First-principles data

When Cd2CoFeO6 in P21/c, #14 (share: 15) is calculated with HSE06 with 15% exact exchange, the band gap calculated using HSE06 with 15% Hartree–Fock exchange is 0.36 eV.